Computed values

With r2SCAN+rVV10, we obtain for ferroelectric orthorhombic ZrO2(100) on a Mo(100) substrate (remark: an idealized interface; this method failed its lab check) an ion-clamped inverse interfacial capacitance Ci⁻¹ of -1.5 m²/F and an extra SiO₂-equivalent thickness with electronic screening only of -0.5 Å.
Calculations on Ba0.5Sr0.5Hf0.25Sn0.75O3/BaZrO3 on Ba0.5Sr0.5Hf0.25Sn0.75O3(001) with a dielectric-dependent hybrid with spin–orbit coupling (remark: this method failed a lab check: barrier for electrons) yield a conduction-band edge of BaZrO3 above that of Ba0.5Sr0.5Hf0.25Sn0.75O3 of 0.510 eV.
With r2SCAN+rVV10, we obtain for YGe(010) on an AlGaAs2(100) [zincblende (110)] substrate a shortest film–substrate distance of 2.72 Å and an interfacial dipole of -2.34 eV.
Calculations on an YPb2/InAlAs2(001) Schottky junction with r2SCAN with HSE06 band edges (remark: this method failed its lab check) yield an electron Schottky barrier of 0.25 eV and a hole Schottky barrier of 1.11 eV.
With r2SCAN with HSE06 band edges, we obtain for a NiB/Ga2AsSb(110) Schottky junction (remark: this method failed its lab check) an electron Schottky barrier of 0.10 eV and a hole Schottky barrier of 0.32 eV.
With r2SCAN+rVV10, we obtain for ZnTe(110) on a tetragonal ZrO2(100) substrate an ideal work of separation of 0.59 J/m2, a shortest film–substrate distance of 1.96 Å and an interfacial dipole of 1.22 eV.
Calculations on CuInSe2(110) on a ZnSnP2(110) substrate with r2SCAN+rVV10 yield a work of separation W_sep of 1.53 J/m2, a shortest cross-interface distance d_min of 2.21 Å and an interfacial dipole of -0.01 eV.
With r2SCAN+rVV10 with HSE06 band edges, we obtain for a film of InGaO3(0001) on Cu2O(111) a valence-band edge of InGaO3 above that of Cu2O of -2.36 eV and a conduction-band edge of InGaO3 above that of Cu2O of -1.02 eV.